Crystal, System, Functional, Remark, Quadrupole coupling C_Q of ¹⁷O [MHz]
melt-quenched amorphous InGaZnO₄ (quench rate 270 K/ps), "O atom (bonded to 2 Ga and 1 Zn at 1.81 to 2.02 Å), pristine structure from quench run 3", HSE06 on r2SCAN geometries, such values missed their lab check; a learned potential made the glass, 5.50